Within r²SCAN+rVV10, the reaction O-H* + O-Sn(NMe2)3* → (O)2Sn(NMe2)2* + HNMe2 (later ligand exchange; following O-H* + Sn(NMe2)4 → O-Sn(NMe2)3* + HNMe2; the grafted Sn is bonded to one O of the surface) on amorphous SiO2 with 4.1 OH/nm² (surface supercell of 1.45 nm²) (remark: not checked against measurements; one patch of a glass that a learned potential made) is found to have a reaction energy including product desorption of 0.37 eV, a ΔE(ads. products), pre-desorption reaction energy of -0.55 eV and a desorption energy of the gas-phase product of 0.92 eV.